ordered CsI2.5Cl0.5 (#166) was studied in DFT-LDA (remark: doubtful), where its harmonic mean of the directional hole effective masses equals 1.046 m_0.